Computed values

When In3AsSb2 (P-4m2) is calculated with r2SCAN+rVV10 (remark: doubtful: it includes the strain energy of another functional's geometry), the enthalpy of formation is -0.2 eV atom⁻¹.